First-principles data

BeO in R3m / DFT-r2SCAN / energy of formation: -2.98 eV/atom; vs experimental value: BeO (P63mc): formation enthalpy -143.1 kcal/mol (298 K)
Sc₄Sb₂N₃ in P3̄m1 / DFT-r2SCAN / energy of formation: -1.60 eV/atom
GaAl₃Ge₄As₄O₂₄ in Cmm2 / r2SCAN+rVV10 / mean electron mass: 0.35 m_e
Co₅Pt₆Si in P3̄m1 / DFT-r2SCAN / bulk modulus: 230 GPa
CuSi₂N₃ in Cmc2₁ / DFT-HSE06 / computed band gap: 3.48 eV
SrGd₂HfO₆ in Cmc2₁ / DFT-r2SCAN / density: 7.41 g/cm³ / energy above competing phases: 153 meV/atom / cohesive energy: 6.86 eV/atom
SrZnO₂ (strontium zinc oxide) in I4̄2d, (110) surface plane / DFT-r2SCAN / ionization energy: 3.87 eV
Ni₂Pt in C2/m / DFT-r2SCAN / density: 13.88 g/cm³ / cohesive energy: 5.02 eV/atom / states at Fermi level: 1.029 per eV per atom
Zn2RuCl6 in C2/m / r2SCAN+rVV10 / volume: 20.6 Å³/atom
Cs₃C₈ in R3̄m / r2SCAN+rVV10 / volume: 29.8 Å³/atom
Be₂BPN₄ (010) surface in Pc / DFT-r2SCAN / ionization energy: 6.65 eV
GdZr₆NbO₁₆ in P1 / DFT-r2SCAN (remark: the magnetic order is undecided) / largest atomic moment: 6.85 μB / magnetisation: 0.28 T / lead of parallel spins over the best other order: 0.0 meV per magnetic atom
Cu2BeSiSe2S2 in Pc / DFT-HSE06 / computed band gap: 2.97 eV
BiVO₄ (bismuth vanadate) in P2₁/m / DFT-HSE06 / computed least direct gap: 4.17 eV
Ti₉N₇ (010) surface in C2/m / DFT-r2SCAN / work function: 2.92 eV
BiAlO₃ in Pcca / DFT-HSE06 / energy of formation: -2.10 eV/atom
Ba₈Zr₅W₂O₂₄ in Cmmm / DFT-r2SCAN / density: 6.55 g/cm³ / energy above competing phases: 47 meV/atom / cohesive energy: 6.61 eV/atom
CdBe₄Te₅ in C2 / r2SCAN+rVV10 / bulk modulus: 56 GPa
Ga₃W₂S₇ in P6̄ / HSE06+D3 / computed least direct gap: 2.32 eV / computed band gap with spin-orbit coupling: 1.90 eV / density: 5.66 g/cm³ / energy above competing phases: 25 meV/atom
MgPdTeO₆ in P321 / DFT-r2SCAN / energy of formation: -1.29 eV/atom
CaPb₂MgO₆ in R3 / DFT-r2SCAN / shear modulus: 59 GPa / Young's modulus: 153 GPa
Ba2CaB2N4 in Cmmm / r2SCAN+rVV10 / volume: 17.1 Å³/atom
CoRh₂Zn in P4/mmm / DFT-r2SCAN / shear modulus: 90 GPa / Young's modulus: 236 GPa
Lu₄Sc₄GaAl₇O₂₄ (11̄0) surface in P1̄, against: InP / HSE06, as a correction to r2SCAN / ionisation energy by HSE06: 8.14 eV / electron affinity by HSE06: 1.36 eV